| compound | symmetry | method | result |
|---|---|---|---|
| V6Cr5Fe | Immm | r²SCAN | C11 205 GPa; C12 56.8 GPa; C13 124 GPa; C22 274 GPa; C23 59.7 GPa; C33 208 GPa |
| MnNi2Pd6 | C2/m, No. 12 | r²SCAN | C46 -2.1 GPa |
| Ba2TmReO6 | Fm-3m | r²SCAN | C11 271 GPa; C12 107 GPa; C44 69.5 GPa |
| Ti3Ni | Pm-3n, No. 223 | r²SCAN | C11 231 GPa; C12 93.0 GPa; C44 26.6 GPa |
| Au3InAl | P2_1/m, No. 11 | r²SCAN | C11 153 GPa; C12 84.0 GPa; C13 78.4 GPa; C22 110 GPa; C23 62.6 GPa; C33 130 GPa |
| NbV2Ru | Fm-3m | r²SCAN | C11 412 GPa; C12 138 GPa; C44 72.3 GPa |
| Y4Rh9Si5 | R-3m, No. 166 | r²SCAN | C11 298 GPa; C12 88.5 GPa; C13 122 GPa; C33 324 GPa; C44 70.1 GPa; C14 6.4 GPa |
| Zr2Ru5InSi2 | P4/mbm | r²SCAN | C11 320 GPa; C12 140 GPa; C13 158 GPa; C33 334 GPa; C44 115 GPa; C66 125 GPa |
| Zr3NbIn2 | Cmmm | r²SCAN | C11 183 GPa; C12 52.4 GPa; C13 90.0 GPa; C22 192 GPa; C23 93.0 GPa; C33 143 GPa |
| YMg4 | I4/m | r²SCAN | C16 -20.0 GPa |
| Pd3Pt2Ga2 | C2/m, No. 12 | r²SCAN | C11 229 GPa; C12 188 GPa; C13 130 GPa; C22 240 GPa; C23 143 GPa; C33 226 GPa |
| Ca5Ga2Sb | I4/mcm | r²SCAN | C11 69.0 GPa; C12 20.9 GPa; C13 24.2 GPa; C33 45.4 GPa; C44 28.1 GPa; C66 33.1 GPa |
| Y4AsPS2 | P2/m | r²SCAN | C11 162 GPa; C12 44.4 GPa; C13 59.2 GPa; C22 168 GPa; C23 60.7 GPa; C33 152 GPa |
| C15H13F | Cc, No. 9 | r2SCAN+rVV10 | C44 4.3 GPa; C55 3.5 GPa; C66 7.0 GPa; C15 1.3 GPa; C25 1.4 GPa; C35 -1.2 GPa |
| Ru4Ga3Al | Pmmm, No. 47 | r²SCAN | C11 337 GPa; C12 171 GPa; C13 170 GPa; C22 383 GPa; C23 124 GPa; C33 384 GPa |
| PdZn2Al6 | Immm, No. 71 | r²SCAN | C11 153 GPa; C12 74.2 GPa; C13 38.9 GPa; C22 141 GPa; C23 72.8 GPa; C33 174 GPa |
| Cs2PtSe2 | Immm, No. 71 | r2SCAN+rVV10 | C11 104 GPa; C12 21.3 GPa; C13 16.6 GPa; C22 39.6 GPa; C23 22.2 GPa; C33 54.1 GPa |
| K3MoO(SH)S3 | Pmn21 | r2SCAN+rVV10 | C44 10.5 GPa; C55 13.4 GPa; C66 11.5 GPa |
| Sr2Bi2O5 | P2_1/c, No. 14 | r²SCAN | C11 109 GPa; C12 49.3 GPa; C13 18.3 GPa; C22 128 GPa; C23 53.7 GPa; C33 93.8 GPa |
| monazite-type SrCrO4 | - | r²SCAN | C44 27.2 GPa; C55 19.4 GPa; C66 23.0 GPa; C15 0.3 GPa; C25 -9.0 GPa; C35 -4.9 GPa |
| Sc4As2PS | P2/m, No. 10 | r²SCAN | C44 80.4 GPa; C55 80.4 GPa; C66 67.3 GPa; C15 -17.3 GPa; C25 16.8 GPa; C35 -0.5 GPa |
| CaNiSiN | P4/nmm, No. 129 | r²SCAN | C11 185 GPa; C12 92.7 GPa; C13 83.5 GPa; C33 263 GPa; C44 57.5 GPa; C66 92.2 GPa |
| C10H30N4NiO6 | P-1, No. 2 | r2SCAN+rVV10 | C24 1.9 GPa; C25 -0.5 GPa; C26 0.1 GPa; C34 -1.5 GPa; C35 -1.7 GPa; C36 -2.2 GPa |
| MgPdAu2 | P4/mmm | r²SCAN | C11 187 GPa; C12 102 GPa; C13 117 GPa; C33 186 GPa; C44 75.1 GPa; C66 40.8 GPa |